formula & case & method & remark & result \\
\hline
encounter complex for gas-phase conversion of MoI₄ and AlH(CH₃)₂ into MoHI₃ and Al(CH₃)₂I by ligand exchange & triplet & ωB97M-V//ωB97X-D3(BJ) & not checked against measurements & enthalpy at 298 K relative to the separated reactants -22.9 kJ/mol \\
Ge:C (Fd-3m, [C] = 2.0×10²⁰ cm⁻³, 0.463% of Ge sites) & periodic array of neutral dopants, at the undoped r2SCAN lattice, site symmetry -43m & r²SCAN & not checked against measurements & mean nearest-neighbor distance of C 2.110 Å; displacement of C from the lattice site 0.00 Å; mean nearest-neighbor distance of the replaced atom in the undoped host 2.458 Å \\
gas-phase dissociation BMeBr2⁺ → BMeBr⁺ + Br & - & ωB97M-V//ωB97X-D3(BJ) & not checked against measurements & dissociation energy at 0 K 0.80 eV \\
Σ43 (335)[1-10] symmetric tilt grain boundary in fcc Ag & - & r²SCAN & a lower structure may exist; may depend on the cell's size & radius of the largest interstitial hole, to the nearest nucleus 2.22 Å \\